Compound, Space group, Method, Principal index of refraction at λ = 589 nm with vibration direction 25° from c, Index of refraction along b at a wavelength of 589 nm, Refractive index at 589 nm for light polarized at 22° to a
Rb2WCl2F4, C2/m, r²SCAN+U shifted to the HSE06 gap, 1.61, 1.63, 1.74